According to ωB97M-V//ωB97X-D3(BJ), I atom loss from the rearranged gas-phase TaI5⁺ ion to give TaI4⁺ (remark: not checked against measurements) has an energy change on dissociation at 0 K of 0.30 eV.

At the ωB97M-V//ωB97X-D3(BJ) level, the gas-phase dissociation PtF4⁻ → PtF3⁻ + F (remark: not checked against measurements) shows an energy change on dissociation at 0 K of 4.34 eV.

According to ωB97M-V//ωB97X-D3(BJ), Mo(CO)(PH3)⁺ → Mo(CO)⁺ + PH3 (gas phase) (remark: not checked against measurements) has an energy change on dissociation at 0 K of 1.54 eV.

According to ωB97M-V//ωB97X-D3(BJ), the gas-phase dissociation CH2=CHCN⁻ → C2H3⁻ + CN (parent molecule: acrylonitrile) (remark: not checked against measurements; more diffuse functions might bind the anion more; the ion is at best metastable; a dipole-bound anion wouldn't show in this basis) has an energy change on dissociation at 0 K of 5.18 eV.

According to ωB97M-V//ωB97X-D3(BJ), the gas-phase dissociation ScF3⁺ → ScF2⁺ + F (remark: not checked against measurements) has an energy change on dissociation at 0 K of 0.77 eV.

According to ωB97M-V//ωB97X-D3(BJ), the gas-phase dissociation C6F12O⁻ → i-C3F7⁻ + CF3CF2CO (parent molecule: perfluoro(2-methyl-3-pentanone)) (remark: not checked against measurements) has an energy change on dissociation at 0 K of 2.37 eV.

According to ωB97M-V//ωB97X-D3(BJ), the gas-phase dissociation Mn(MeCp)(CO)⁺ → Mn(CO) + MeCp⁺ (remark: not checked against measurements; a ground state's spin is unsure; a ligand is only loosely held, with no true bond) has an energy change on dissociation at 0 K of 4.73 eV.

According to ωB97M-V//ωB97X-D3(BJ), the gas-phase dissociation La(CF3)2⁻ (rearranged) → La(CF3)⁻ (rearranged) + CF3 (remark: not checked against measurements; far from the other functionals) has an energy change on dissociation at 0 K of 3.93 eV.

According to ωB97M-V//ωB97X-D3(BJ), NH2⁺ formation by elimination of neutral GeCl(NH2)2 from gas-phase GeCl(NH2)3⁺ (remark: not checked against measurements) has an energy change on dissociation at 0 K of 5.76 eV.

At the ωB97M-V//ωB97X-D3(BJ) level, the gas-phase reaction ClO⁻ → O⁻ + Cl (remark: not checked against measurements) shows an energy change on dissociation at 0 K of 3.51 eV.

At the ωB97M-V//ωB97X-D3(BJ) level, gas-phase fragmentation of the SiCl3(NSi2H6)⁻ anion to SiCl3⁻ and neutral NSi2H6 (remark: not checked against measurements) shows an energy change on dissociation at 0 K of 2.48 eV.

At the ωB97M-V//ωB97X-D3(BJ) level, the gas-phase dissociation RhCp(NH3)⁺ → RhCp⁺ + NH3 (remark: not checked against measurements) shows an energy change on dissociation at 0 K of 1.86 eV.